Simulation summary

Calculations on the Mo_Sn defect in rutile SnO2 (space group P42/mnm) (0 charge state, total spin 1, close to C2h) with HSE06 yield a total spin population on the Mo atoms of 1.62 electrons, a total spin population on the O atoms of 0.32 electrons and a total spin population on the Sn atoms of 0.06 electrons.
Calculations on the reaction Si-O + H2 → Si-H + H-O of one molecule with one Si-O bond in ZrSiO4 (amorphous) (one typical bond, r = 1.64 Å, θ(Si–O–Si) = 120°, nearest neighbors of attacked Si: 4 O, of leaving O: 2 Si) with r²SCAN+rVV10 (remark: a learned potential made the glass; other bonds change too) yield a zero-point contribution to the energy of reaction (referenced to the isolated molecule and pristine glass) of 0.25 eV.
Calculations on the 10 O atoms (those within 4 Å of the defect) at an O vacancy (charge +2; the missing O was bonded to 3 In; nearest metals In at 2.3 Å, In at 2.5 Å, In at 3.0 Å, In at 3.6 Å and In at 3.7 Å) in non-crystalline In-Zn oxide of metal composition In:Zn = 5:1 with r2SCAN (remark: not checked against measurements; a learned potential made the glass; includes a lasting rearrangement of the glass; without the cell's charged background, about 0.2 eV higher per unit of positive charge) yield an average O 1s XPS binding-energy shift (initial-state approximation, referenced to the same atoms without the defect) of -0.13 eV.
With HSE06+D3(BJ), we obtain for an O vacancy with added 2 F near the interface of amorphous HfO2 on monolayer WS2 (1.1 Å into the amorphous HfO2 from interface 1) (remark: one site in one model; the defect moves or rebonds away from this site; a lower structure may be missing; not checked against measurements) a binding energy (positive if bound) relative to 2 separate atoms of interstitial F 5.1 Å into the amorphous HfO2 (Fermi level at the VBM of monolayer WS2) of 3.05 eV, a binding energy (positive if bound) relative to 2 separate atoms of interstitial F 5.1 Å into the amorphous HfO2 (Fermi level at mid-gap of monolayer WS2) of 3.05 eV and a binding energy (positive if bound) relative to 2 separate atoms of interstitial F 5.1 Å into the amorphous HfO2 (Fermi level at the CBM of monolayer WS2) of 3.05 eV.
With HSE06 on r²SCAN geometries, we obtain for a Zn atom (bonded to 5 O; 3.19 Å from the defect) at interstitial H (charge -1; as H on metal; nearest metals Ga at 1.7 Å, Ga at 1.8 Å, Ga at 2.7 Å, Ga at 2.9 Å and Zn at 3.2 Å) in In-Ga-Zn oxide (amorphous, 1:4:1 metal atomic ratio) (remark: such values missed their lab check; a learned potential made the glass; usually not the lowest form at this charge) a ⁶⁷Zn quadrupole coupling C_Q (eQV_zz/h) of 16.3 MHz.
With r²SCAN+rVV10, we obtain for the reaction HF(g) → HF(surface, split or whole) on initially bare α-Al2O3(0001), after adsorbing 7.3 HF per nm² (1.37 nm² cell) (remark: not checked against measurements; a rebuilt layer, which a real surface needn't reach) an average ΔE of reaction over the coverage range from 5.1 per nm² to the present coverage of -1.99 eV.
Calculations on Al on Ti's site next to F on O's site in anatase TiO2 (space group I41/amd) (charge +1, spin 1/2, about C1 symmetry, nucleus: O with 1 Al at 1.84 Å and 2 Ti at 1.90 to 1.98 Å, 2.65 Å from the atom with the most spin) with HSE06 (remark: a lower, rearranged state exists) yield an a_iso(¹⁷O) of -9.08 MHz, an electron–nuclear dipolar coupling constant T for ¹⁷O (A∥ = A_iso + 2T) of -6.56 MHz, a ¹⁷O nuclear quadrupole coupling e²Qq/h of -1.18 MHz, a nuclear quadrupole coupling asymmetry η of 0.41, a N↑ − N↓ in the atom's Voronoi cell of 0.036 electrons and a s-projected spin magnetization within the atom's PAW sphere of 0.001 electrons.
With r²SCAN+rVV10, we obtain for the reaction N-H* + SiH3Me → N-SiH2Me* + H2 (first ligand exchange) on β-Si3N4(0001) terminated with 6.0 NH2 and 6.0 NH groups per nm² (1.50 nm² supercell) a vibrational zero-point contribution to the energy barrier from the adsorbed state of -0.11 eV, a ΔE_ZPE of the TS, referenced to infinitely separated reactants of -0.10 eV, a ZPE contribution to the adsorption energy of the intact reactant of 0.02 eV and a ZPE(separated products) − ZPE(separated reactants) of -0.19 eV.
With r²SCAN molecular dynamics, we obtain for the recoil ejection of Br from the surface of bromine-modified silicon (100) (starting surface: clean, p(2×2) asymmetric dimers, amount added: 1.7 atoms/nm²) (individual trajectory of bromine recoiling perpendicularly outward from the very top of the slab, initial kinetic energy 4.976 eV, 1 Br–Si bond to the surface, 0 K, 1.18 nm² cell) a vertical rise Δz of Br at 16 fs of 0.54 Å, a vertical rise Δz of Br at 34.28 fs of 1.07 Å, a vertical rise Δz of Br at 52.32 fs of 1.51 Å, a vertical rise Δz of Br at 80.14 fs of 2.05 Å, a vertical rise Δz of Br at 111.94 fs of 2.55 Å and a vertical rise Δz of Br at 147.71 fs of 3.04 Å.
Calculations on electron-impact ion-pair formation from gas-phase PH2(NiPr2) giving PH(NiPr2)⁺ and H⁻ with B2GP-PLYP-D3(BJ)//ωB97X-D3(BJ) (remark: not checked against measurements) yield a thermodynamic threshold energy at 0 K of 8.75 eV.
With r2SCAN, we obtain for an O atom (bonded to 2 In and 2 Zn; 3.73 Å from the defect) at interstitial H (charge -1; as H on metal; nearest metals Zn at 1.6 Å, Zn at 2.4 Å, Zn at 2.4 Å, Zn at 2.7 Å and Zn at 3.2 Å) in non-crystalline In-Zn oxide of metal composition In:Zn = 1:3 (remark: not checked against measurements; a learned potential made the glass; usually not the lowest form at this charge; includes a lasting rearrangement of the glass; without the cell's charged background, about 0.2 eV higher per unit of positive charge; with the core hole its sign may differ) an O 1s binding energy shift in the initial-state approximation, relative to the O mean in the pristine film of 0.04 eV and an initial-state ΔBE(O 1s) vs. the same atom without the defect of 0.03 eV.
Calculations on heavily doped GaSb (F-43m) with 1.56% substitution of Ga by Cd ([Cd] = 2.7×10²⁰ cm⁻³) (ordered doping with neutral centers, lattice parameters constrained to undoped r2SCAN+rVV10 values, excluding spin-orbit coupling) with r2SCAN (remark: not checked against measurements) yield a penetration of the Fermi level into the valence band of 0.160 eV and a conduction band edge energy measured from the Fermi level of 0.639 eV.